Computed values

At the HSEsol level, rock-salt CaS (Fm-3m) shows a computed smallest direct band-gap energy Eg,dir of 4.18 eV, a theoretical density of 2.66 g/cc and a ΔE vs. competing phases of -378 meV per atom. Experiment gives CaS (Fm-3m) a smallest direct gap of 5.3 eV and a density of 2.59 g/cm³ (oldhamite, calculated from X-ray cell).